Calculated properties

La2TeSeHF (space group Imm2)
functional: HSE06
average bond length from F to its 3 closest atoms: 2.436 Å